crystal; system; functional; remark; result
bare monoclinic HfO2(-111); "surface Hf atom (bonded to 5 O, and to I of the adsorbate; 0.8 Å below the adsorbate-free surface's top heavy atom) beside reacted TiI4 (split into I3Ti (on Hf and O) and I (on Hf)), coverage 0.76 per nm²"; PBEsol ΔSCF on r2SCAN+rVV10 geometries; "its lab check passed, but had no case like this; its calibration, in a metal, may not carry over; other products may be lower; less sure for a transition metal in a compound"; E_B(Hf 4f7/2) (adsorbate-free surface E_vac = 0, calibrated to one experimental line) 21.08 eV
adsorbate-free Al(111); Hf atom (bonded to 4 N, and to 2 Al of the surface) of intact adsorbed Hf(NEtMe)4, coverage 0.69 × 10¹⁴ cm⁻²; RPBE ΔSCF on r2SCAN+rVV10 geometries; "its lab check passed, but had no case like this; its calibration, in a metal, may not carry over; less sure for a transition metal in a compound"; binding energy of the Hf 4f7/2 photoemission line (zero at the Fermi level, calibrated using one measured line) 15.79 eV
AlN(10-10), with one F on each top Al and one H on each top N; Hf atom (bonded to 4 N, and to 2 F of the surface) of intact adsorbed Hf(NMe2)4, coverage 1.08 × 10¹⁴ cm⁻²; r2SCAN ΔSCF on r2SCAN+rVV10 geometries; "its lab check passed, but had no case like this; its calibration, in a metal, may not carry over; less sure for a transition metal in a compound"; E_B(Hf 4f7/2) (adsorbate-free surface E_vac = 0, calibrated to one experimental line) 21.58 eV
clean TiN(100); Hf atom (bonded to 4 N, and to N of the surface) of intact adsorbed Hf(NEtMe)4, coverage 0.56 × 10¹⁴ cm⁻²; RPBE ΔSCF on r2SCAN+rVV10 geometries; "its lab check passed, but had no case like this; its calibration, in a metal, may not carry over; less sure for a transition metal in a compound"; binding energy of the Hf 4f7/2 photoemission line (zero at the Fermi level, calibrated using one measured line) 15.96 eV
hydroxylated w-ZnO(0001) with a bridging OH coverage of 5.6 nm⁻²; Hf atom (bonded to 3 N and C, and to 2 O of the surface) of intact adsorbed HfCp(NMe2)3, coverage 0.92 × 10¹⁴ cm⁻²; r2SCAN ΔSCF on r2SCAN+rVV10 geometries; "its lab check passed, but had no case like this; the slab has an unscreened polarization field; partly dissociated, with a bond stretched by over 18%; the slab's own field lowers the top's lines by roughly 0.2 eV against the substrate's; its calibration, in a metal, may not carry over; a bond of the surface opens; less sure for a transition metal in a compound"; E_B(Hf 4f7/2) (adsorbate-free surface E_vac = 0, calibrated to one experimental line) 18.19 eV
adsorbate-free Pd(111); Hf atom (bonded to 4 N, and to 2 Pd of the surface) of intact adsorbed Hf(NMe2)4, coverage 0.95 × 10¹⁴ cm⁻²; RPBE ΔSCF on r2SCAN+rVV10 geometries; "its lab check passed, but had no case like this; its calibration, in a metal, may not carry over; less sure for a transition metal in a compound"; binding energy of the Hf 4f7/2 photoemission line (zero at the Fermi level, calibrated using one measured line) 15.05 eV
Ru(0001)-p(2×2)-O (θ = 1/4, hcp sites); "Hf atom (in C13H17HfO; bonded to O and 10 C, and to O of the surface) of reacted Hf(MeCp)2Me(OMe) (split into C13H17HfO (on O) and CH3 (on Ru)), coverage 0.57 × 10¹⁴ cm⁻²"; PBEsol ΔSCF on r2SCAN+rVV10 geometries; "its lab check passed, but had no case like this; its calibration, in a metal, may not carry over; other products may be lower; less sure for a transition metal in a compound"; binding energy of the Hf 4f7/2 photoemission line (zero at the Fermi level, calibrated using one measured line) 15.79 eV
α-cristobalite SiO2(101) surface with 4.9 single silanol groups per nm²; "Hf atom (in C7H17HfN2O2; bonded to 2 N and 2 O, and to 2 O of the surface) of the adsorbed product of the step O-Hf(NEtMe)3* + HCOOH → O-Hf(NEtMe)2(O2CH)* + HNEtMe (earlier: Hf(NEtMe)4 binds at O-H and loses NEtMe as HNEtMe), coverage 0.61 × 10¹⁴ cm⁻²"; PBEsol ΔSCF on r2SCAN+rVV10 geometries; "its lab check passed, but had no case like this; its calibration, in a metal, may not carry over; the product may have lower forms; less sure for a transition metal in a compound"; E_B(Hf 4f7/2) (adsorbate-free surface E_vac = 0, calibrated to one experimental line) 21.51 eV
hydroxylated α-Al2O3(0001) surface with 15.3 bridging OH groups per nm²; "Hf atom (in a molecule with no bond to the surface; bonded to O and 11 C) of intact adsorbed Hf(MeCp)2Me(OMe), coverage 0.73 × 10¹⁴ cm⁻²"; HSE06 ΔSCF on r2SCAN+rVV10 geometries; "its lab check passed, but had no case like this; its calibration, in a metal, may not carry over; less sure for a transition metal in a compound"; E_B(Hf 4f7/2) (adsorbate-free surface E_vac = 0, calibrated to one experimental line) 20.06 eV